Computed values

Formula  Case  Theory  Remark  Mean length of the stretching bonds [Å]
amorphous SiO₂ with 4.1 OH/nm²  band of the Si-O stretch of O bonded to Hf and Si (mixed with the symmetric Hf-O stretch of O bonded to Hf and Si; the higher in wavenumber of 2 such; one mode per cell) at the reacting site after the step O-H* + O-HfI3* → (O)2HfI2* + HI (earlier: HfI4 binds at O-H and loses I as HI), 1.5 nm² surface cell  rev-vdW-DF2  one small patch, and a learned potential made the glass; the product may have lower forms  1.632